Calculated properties

We ran PBEsol on a 2D slab of tantalum vanadium tin sulfide TaVSn2S8 and found that its average distance from each atom to its closest neighbor is 2.435 Å, its thickness t measured between outermost atomic centres is 2.962 Å, its a is 6.934 Å, its cell length b is 12.62 Å, its mean interatomic distance between vanadium and its 6 nearest neighbouring atoms is 2.402 Å and its mean interatomic distance between tantalum and its 6 nearest neighbouring atoms is 2.457 Å.
When monoclinic AlVSe2Te2 in Pm, #6 is calculated with LDA, the net magnetic moment μ is 0.14 μ_B/atom.
When cubic Cs2SnI6 (cesium hexaiodostannate) in Fm-3m, #225 is calculated with MACE-MPA-0 (machine-learned potential), the VRH shear modulus G is 3.32 GPa, the VRH Young's modulus is 8.88 GPa, the elastic modulus C11 is 11.88 GPa, the elastic modulus C12 is 7.67 GPa, the elastic modulus C44 is 4.51 GPa and the Poisson's ratio (Voigt–Reuss–Hill average) is 0.337.
When B2 cobalt aluminide is calculated with PBEsol (remark: doubtful: the average over energy may be far from the value at the Fermi level itself, and can even change the other way), the average DOS within approximately ±0.4 eV of the Fermi level is 0.456 states/eV per atom.
We ran PBE on Cu substituting for Zn in MgZnSe2 in P3m1 (1 in 9) and found that its total spin moment m_s of the cell is 0.998 Bohr magnetons and its largest on-site spin moment is 0.295 Bohr magnetons.
We ran r2SCAN+D4 on neutral interstitial Li (Li_i) in cubic magnesium cadmium aluminum oxide MgCdAl4O8 in F-43m, #216 (28-atom cell, from the pure elements) (remark: doubtful: it includes the strain energy of another functional's geometry) and found that its formation enthalpy is 2.87 eV.
We ran HSE06@PBE on GaB3N3As in Cm and found that its computed lowest direct bandgap is 1.302 eV.
When trigonal In3GaTeSe3 in P3m1, #156 is calculated with HSE06+D3(BJ), the computed energy gap is 0.73 eV.
When orthorhombic WMoGeSi3 (0 1 0) in Amm2, #38 (6.9 Å film) is calculated with PBE, the work function φ is 4.30 eV.
We ran LDA on CuS in Cmcm and found that its average DOS within approximately ±0.4 eV of the Fermi level is 0.296 states/eV per atom.
When rhombohedral Mg-Sn-Bi compound MgSnBi2 (11-20) in R3m, #160 (7.3 Å film) is calculated with revPBE, the computed energy gap is 0.00 eV.
We ran GFN1-xTB (tight binding) on As on a lattice site (As_Si) in BC8 silicon (6.25% As) and found that its computed energy of the lowest unoccupied state relative to the highest occupied state is 0.000 eV.